{"compound": "LaPbSbO6", "space_group": "P312", "system": "P = 5 GPa", "method": "BLYP", "remark": "without LO-TO splitting", "maximum zone-center phonon frequency (no LO-TO splitting) [cm^-1]": 623}
{"compound": "Ag2CdGeSe2S2", "space_group": "C2", "method": "PET-MAD-S 1.6+D3(BJ) (machine-learned potential)", "polycrystalline transverse sound velocity [km s⁻¹]": 1.543, "Debye temperature from elastic constants [K]": 179.8}
{"compound": "CoSn2", "space_group": "Fm-3m", "method": "WC", "electronic DOS in a window of about ±0.2 eV centered on the Fermi energy [states/eV per atom]": 0.576, "mean Fermi velocity ⟨v_F⟩ [10⁵ m/s]": 5.662}
{"compound": "BiNbO4", "space_group": "Cm", "method": "HSE06", "calculated band gap E_g [eV]": 3.92, "measured": "BiNbO4 (phase not stated): band gap = 3.5 eV"}
{"compound": "CaPt3B", "space_group": "P4mm", "method": "SevenNet-l3i5 (machine-learned potential)", "formation enthalpy [eV per atom]": -0.73}
{"compound": "ordered Ga0.5Al0.5N", "space_group": "P-4m2", "system": "biaxially strained by +0.8% in the (001) plane", "method": "HLE16", "calculated band gap E_g [eV]": 3.46}
{"compound": "Hg2Zn3S3Se2", "space_group": "R3m", "method": "PET-MAD-S 1.6 (machine-learned potential)", "bulk modulus B [GPa]": 60}
{"compound": "NaO", "space_group": "P-62m", "method": "rSCAN", "calculated band gap E_g [eV]": 2.44}
{"compound": "AgInBr2I2", "space_group": "P1", "method": "r2SCAN", "volume per atom [Å³ per atom]": 39.6}
{"compound": "Na3TeO3F3", "space_group": "R3", "system": "P = 6 GPa", "method": "HSE06", "calculated minimum direct energy gap [eV]": 5.007}
{"compound": "Cu3Co", "space_group": "Pmmm", "method": "HSE06", "volume per atom [Å³ per atom]": 12.1}
{"compound": "ordered ScOBr0.5I0.5", "space_group": "P4mm", "method": "r2SCAN+D3(BJ)", "volume per atom [Å³ per atom]": 19.4}
{"compound": "ordered In0.5Al0.5P0.75Sb0.25", "space_group": "Cm", "method": "AM05", "remark": "doubtful: it includes the strain energy of another functional's geometry", "formation enthalpy [eV per atom]": -0.26}
{"compound": "LuTa2Ge2", "space_group": "I4/mmm", "method": "SCAN", "remark": "doubtful: it includes the strain energy of another functional's geometry", "formation enthalpy [eV per atom]": -0.54}
{"compound": "WPt", "space_group": "Pmma", "method": "PET-OMAD-S (machine-learned potential)", "formation enthalpy [eV per atom]": -0.26}
{"compound": "ordered K0.5Na0.5CuSe", "space_group": "P-3m1", "system": "biaxially strained by -2% in the (0001) plane", "method": "LDA", "volume per atom [Å³ per atom]": 20.1}
{"compound": "BaVNiAs2", "space_group": "I-4m2", "system": "with the lattice vectors of BaVNiP2", "method": "r2SCAN", "magnetic moment per atom [μB per atom]": 0.23}
{"compound": "NbTiSi", "space_group": "P-62m", "method": "PBEsol", "formation enthalpy [eV per atom]": -0.73}
{"compound": "MoN2", "space_group": "P-6m2", "system": "at 16 GPa", "method": "r2SCAN", "lattice parameter along the a axis [Å]": 2.858, "length of lattice vector c [Å]": 3.851, "density [g/cm³]": 7.555, "average nearest-neighbor distance ⟨d_NN⟩ [Å]": 1.605, "d_min(Mo–first shell) [Å]": 2.062, "maximum first-shell Mo–neighbour separation r_max [Å]": 2.062}
{"compound": "PbSiO4", "space_group": "P-421m", "system": "with the lattice vectors of SnSiO4", "method": "GW (G₀W₀@HSE06)", "calculated minimum direct energy gap [eV]": 2.917}
{"compound": "NbPtS3Se", "space_group": "P3m1", "method": "rVV10", "C33 [GPa]": 42.53, "C44 [GPa]": 17.06, "ν (Hill average)": 0.247}
{"compound": "TiMo2SiC2", "space_group": "P63/mmc", "method": "PBEsol", "C33 [GPa]": 388.9, "C44 [GPa]": 189.4, "ν (Hill average)": 0.276, "v_L (polycrystal) [km s⁻¹]": 7.953, "polycrystalline transverse sound velocity [km s⁻¹]": 4.427, "Debye temperature from elastic constants [K]": 649.9}
{"compound": "NbSnS2Se2", "space_group": "P-6m2", "system": "P = 1.5 GPa", "method": "rVV10", "lowest optical phonon frequency at Γ (imaginary shown as negative) [cm^-1]": 30.98}
{"compound": "SnGeSiO6", "space_group": "P312", "system": "-3% biaxial strain in the (0001) plane", "method": "r2SCAN", "low-frequency dielectric constant": 10.7}